Calculated properties

Compound	Case	Functional	Remark	¹⁷O NMR quadrupolar coupling parameter C_Q [MHz]
a-InGaZnO4 (cooling rate 3 K/ps)	O atom (bonded to 2 In and 2 Zn; 3.03 Å from the defect) at interstitial H (charge +1; as a hydroxyl; nearest metals Zn at 2.6 Å, Ga at 2.6 Å, Zn at 2.7 Å, In at 2.8 Å and In at 3.2 Å)	HSE06 on r²SCAN geometries	such values missed their lab check; a learned potential made the glass; includes a lasting rearrangement of the glass	1.87